Computed values

1. (101) surface of α-cristobalite SiO₂ with a single-silanol density of 4.9 nm⁻², C atom (in C7H20HfN3; bonded to 2 H, N and C; one of 2 alike) of the adsorbed product of the step O-Hf(NEtMe)3* + MeNH2 → O-Hf(NHMe)(NEtMe)2* + HNEtMe (earlier: Hf(NEtMe)4 binds at O-H and loses NEtMe as HNEtMe), adsorbate coverage of 0.61 per nm²: PBEsol ΔSCF on r²SCAN+rVV10 geometries (remark: its lab check passed, but had no case like this; the product may have lower forms) carbon 1s ionisation energy referred to the adsorbate-free surface's vacuum level after calibration against a single measured line 290.64 eV
2. Cl_O defect in amorphous InGaZnO₄ with a low mass density of 5.24 g cm⁻³, EF at the CBM, chemical potentials referenced to ½Cl₂ and ½O₂: DD-PBE0 (remark: a learned potential made the glass; not checked against measurements) std. dev. of formation energy over sites, q = +1 0.33 eV